Calculated properties

Task: estimate the r2SCAN+SOC result for orthorhombic LuNiC₂ (Amm2) (r2SCAN structure, axes a < b < c) (remark: the lattice has imaginary phonons at 295 K in one or more functionals).
Answer: resistivity–mean free path product for transport along a, constant-λ approximation 9.92 ×10⁻¹⁶ Ω m², ρ₀λ product along b (constant mean free path approximation) 36.9 ×10⁻¹⁶ Ω m², ρλ along the c axis at constant λ 67.9 ×10⁻¹⁶ Ω m² and resistivity × mean free path (constant MFP, based on direction-averaged conductivity) 21.0 ×10⁻¹⁶ Ω m²

Q: What does r2SCAN+SOC give for IrBi2 (P21/c) (r2SCAN structure, axes b < a < c) (remark: without dispersion, so weakly bound layers or chains may lie too far apart; its Fermi surface is small, so slight doping could change this greatly)?
A: The resistivity × mean free path (constant MFP, based on direction-averaged conductivity) is 896 ×10⁻¹⁶ Ω m².